Calculated properties

Crystal & Space group & System & Functional & Remark & Result \\
\hline
TiSeS4 & No. 10 & - & DFT-LDA & - & onset of strong absorption (10 per μm) 0.945 eV; reflectance at 589 nm 37.06 %; refractive index at 589 nm 3.258; extinction coefficient at 589 nm 1.605; refractive index at 193 nm 0.774; extinction coefficient at 193 nm 1.782 \\
Ti3NbCu2 & No. 123 & - & DFT (PBEsol) & without LO-TO splitting & top optical phonon 261 cm-1 \\
PtAuSb2 & No. 164 & - & HSE06 hybrid DFT & - & calculated band gap 0.00 eV \\
Pd5SnTe2 & No. 139 & - & DFT-LDA & - & density of states within about 0.2 eV of the Fermi level 0.374 states/eV per atom \\
ordered InAl0.5Ga0.5Se3 & No. 1 & uniaxial [001] strain of +1.5% & DFT (PBEsol) & - & hole mass (harmonic mean over directions) 0.310 m_e; energy relative to the unstrained cell 0.914 meV/atom; uniaxial stress, positive in tension 0.766 GPa \\
CoSnNi6 & No. 123 & - & r2SCAN meta-GGA & - & density 9.437 g/cm³; mean distance to the nearest neighbour 2.489 Å; lattice constant a 3.615 Å; lattice constant c 14.27 Å; mean distance from the Co site to its 12 nearest neighbours 2.490 Å \\
Mg4Pt2PdAu & No. 166 & - & PET-OMat-S (machine-learned potential) & - & volume 16.4 Å³/atom \\
ordered In0.25Al0.75P0.75Sb0.25 & No. 25 & uniaxial [001] strain of +2% & DFT-LDA & - & mean electron mass 0.31 m_e \\